Simulation summary

Compound; System; Theory; Remark; Average Born effective charge of Cd along the a axis [e]; Average Cd Born charge Z* parallel to b [e]; Average Born effective charge of Cd along the c axis [e]; Average Born effective charge of Sr along the a axis [e]; Average Sr Born charge Z* parallel to b [e]; Average Born effective charge of Sr along the c axis [e]
Cd-substituted perovskite SrTiO3 (1 Cd on Sr sites per 4 formula units); stress-free, space group Cm, pseudocubic axes a ≤ b ≤ c; PBEsol on r2SCAN+rVV10 geometries; not checked against measurements; 2.43; 2.81; 2.57; 2.52; 2.52; 2.54